gaseous HfCp2(OMe)2⁻, doublet, anion of: bis(cyclopentadienyl)dimethoxohafnium
functional: ωB97X-D3(BJ)
remark: more diffuse functions might bind the anion more; the ion is at best metastable
zero-point vibrational energy: 6.772 eV

gaseous Ru(PMe3)⁺, quartet, cation of: (trimethylphosphine)ruthenium
functional: ωB97X-D3(BJ)
zero-point vibrational energy: 3.142 eV

gaseous RuF2(NH2)⁺, triplet, cation of: amidodifluororuthenium
functional: ωB97X-D3(BJ)
zero-point vibrational energy: 0.851 eV
lowest vibrational frequency in the harmonic approximation: 162 cm⁻¹
largest harmonic wavenumber: 3563 cm⁻¹

gaseous Mo(NtBu)2(NH2)⁻, singlet, anion of: amidobis(tert-butylimido)molybdenum
functional: ωB97X-D3(BJ)
zero-point vibrational energy: 7.543 eV

gaseous TiCl(NMe2)2, name: chlorobis(dimethylamido)titanium
functional: ωB97X-D3(BJ)
zero-point vibrational energy: 4.504 eV

gaseous Ru(PF3)2, name: bis(trifluorophosphine)ruthenium
functional: ωB97X-D3(BJ)
remark: a ground state's spin is unsure
zero-point vibrational energy: 0.572 eV

gaseous MoCl3(PMe3), name: trichloro(trimethylphosphine)molybdenum
functional: ωB97X-D3(BJ)
remark: a ground state's spin is unsure
zero-point vibrational energy: 3.246 eV

gaseous RhMe(CO)⁺, doublet, cation of: carbonyl(methyl)rhodium
functional: ωB97X-D3(BJ)
zero-point vibrational energy: 1.202 eV
lowest vibrational frequency in the harmonic approximation: 101 cm⁻¹
largest harmonic wavenumber: 3190 cm⁻¹

gaseous BBr3(CO)⁺, doublet, cation of: tribromo(carbonyl)boron
functional: ωB97X-D3(BJ)
zero-point vibrational energy: 0.398 eV
lowest vibrational frequency in the harmonic approximation: 84 cm⁻¹
largest harmonic wavenumber: 2374 cm⁻¹

gaseous RuMeCl3, name: trichloro(methyl)ruthenium
functional: ωB97X-D3(BJ)
remark: a ground state's spin is unsure
zero-point vibrational energy: 1.097 eV
lowest vibrational frequency in the harmonic approximation: 97 cm⁻¹
largest harmonic wavenumber: 3150 cm⁻¹

gaseous Se(CF3)2⁺, doublet, cation of: bis(trifluoromethyl)selenium
functional: ωB97X-D3(BJ)
zero-point vibrational energy: 0.792 eV

gaseous WClBr2⁻, quintet, anion of: dibromochlorotungsten
functional: ωB97X-D3(BJ)
zero-point vibrational energy: 0.060 eV

gaseous Ti(GeH3)Cl3⁻, doublet, anion of: trichloro(germyl)titanium
functional: ωB97X-D3(BJ)
zero-point vibrational energy: 0.701 eV
lowest vibrational frequency in the harmonic approximation: 8 cm⁻¹
largest harmonic wavenumber: 2054 cm⁻¹

gaseous ReO3(OH), name: hydroxotrioxorhenium
functional: ωB97X-D3(BJ)
zero-point vibrational energy: 0.636 eV
lowest vibrational frequency in the harmonic approximation: 162 cm⁻¹
largest harmonic wavenumber: 3872 cm⁻¹

gaseous Hacac⁺, doublet, cation of: acetylacetone (enol)
functional: ωB97X-D3(BJ)
zero-point vibrational energy: 3.282 eV

gaseous SiCl2(NiPr2)⁺, singlet, cation of: dichloro(diisopropylamido)silicon
functional: ωB97X-D3(BJ)
zero-point vibrational energy: 5.507 eV

gaseous PEt⁺, doublet, cation of: ethylphosphorus
functional: ωB97X-D3(BJ)
zero-point vibrational energy: 1.737 eV
lowest vibrational frequency in the harmonic approximation: 344 cm⁻¹
largest harmonic wavenumber: 3234 cm⁻¹

gaseous SeMe(SH), name: methyl(sulfanyl)selenium
functional: ωB97X-D3(BJ)
zero-point vibrational energy: 1.297 eV
lowest vibrational frequency in the harmonic approximation: 147 cm⁻¹
largest harmonic wavenumber: 3197 cm⁻¹

gaseous NiCp2⁻, doublet, rearranged, anion of: bis(cyclopentadienyl)nickel
functional: ωB97X-D3(BJ)
zero-point vibrational energy: 4.472 eV

gaseous TeH(NHMe)⁺, doublet, cation of: hydrido(methylamido)tellurium
functional: ωB97X-D3(BJ)
zero-point vibrational energy: 1.664 eV
lowest vibrational frequency in the harmonic approximation: 94 cm⁻¹
largest harmonic wavenumber: 3597 cm⁻¹

gaseous SiCl2(NMe2)2, name: dichlorobis(dimethylamino)silane
functional: ωB97X-D3(BJ)
zero-point vibrational energy: 4.664 eV

gaseous ScF2, name: scandium difluoride
functional: ωB97X-D3(BJ)
zero-point vibrational energy: 0.092 eV

gaseous TeH(SMe)⁻, doublet, anion of: hydrido(methanethiolato)tellurium
functional: ωB97X-D3(BJ)
zero-point vibrational energy: 1.191 eV
lowest vibrational frequency in the harmonic approximation: 93 cm⁻¹
largest harmonic wavenumber: 3110 cm⁻¹

gaseous HfCp2⁻, quartet, anion of: bis(cyclopentadienyl)hafnium
functional: ωB97X-D3(BJ)
remark: more diffuse functions might bind the anion more
zero-point vibrational energy: 4.511 eV

gaseous POBr⁻, doublet, anion of: bromooxophosphorus
functional: ωB97X-D3(BJ)
zero-point vibrational energy: 0.103 eV

gaseous InMeCl, name: chloro(methyl)indium
functional: ωB97X-D3(BJ)
zero-point vibrational energy: 0.978 eV
lowest vibrational frequency in the harmonic approximation: 74 cm⁻¹
largest harmonic wavenumber: 3201 cm⁻¹

gaseous ZrCpCl, name: chloro(cyclopentadienyl)zirconium
functional: ωB97X-D3(BJ)
zero-point vibrational energy: 2.307 eV

gaseous ZnEt2(py), name: diethyl(pyridine)zinc
functional: ωB97X-D3(BJ)
zero-point vibrational energy: 6.009 eV

gaseous SnEt2, name: diethyltin
functional: ωB97X-D3(BJ)
zero-point vibrational energy: 3.494 eV

gaseous TiF3(OH)⁺, doublet, cation of: trifluoro(hydroxo)titanium
functional: ωB97X-D3(BJ)
zero-point vibrational energy: 0.496 eV
lowest vibrational frequency in the harmonic approximation: 52 cm⁻¹
largest harmonic wavenumber: 3600 cm⁻¹

gaseous TaCl2(NH2)⁻, doublet, anion of: amidodichlorotantalum
functional: ωB97X-D3(BJ)
remark: a ground state's spin is unsure
zero-point vibrational energy: 0.712 eV
lowest vibrational frequency in the harmonic approximation: 79 cm⁻¹
largest harmonic wavenumber: 3579 cm⁻¹

gaseous InOF, name: fluorooxoindium
functional: ωB97X-D3(BJ)
zero-point vibrational energy: 0.110 eV